- a shorted capacitor of polar (Pca21) Hf0.5Zr0.5O2 (001) between Ti-ended TiN(111) electrodes, 8 cation planes thick, ordered alloy, rock-salt TiN strained to fit the film, abrupt single-domain model, polarization counted from cubic fluorite, with 1/2 H added for each outermost cation at its top interface, polarized toward the top interface: PBEsol on r2SCAN+rVV10 geometries (remark: not checked against measurements; the reference film became distorted at an interface) shift in the top-electrode electron injection barrier, referenced to the stoichiometric interface 0.96 eV